Computed values

Q: What does vdW-DF2 give for a (001) slab of CoNiSi2 (P21) (8.9 Å slab)?
A: The work function is 4.71 eV.